Calculated properties

We ran r²SCAN on MgTi5Rh6 in Immm and found that its reflectivity for light of wavelength 450 nm is 47 %, its reflectivity for light of wavelength 550 nm is 45 %, its reflectivity for light of wavelength 633 nm is 43 % and its reflectivity for light of wavelength 650 nm is 44 %.
When LaPtIn2 in Cmcm is calculated with r²SCAN, the reflectivity for light of wavelength 450 nm is 54 %, the reflectivity for light of wavelength 550 nm is 56 %, the reflectivity for light of wavelength 633 nm is 56 % and the reflectivity for light of wavelength 650 nm is 55 %.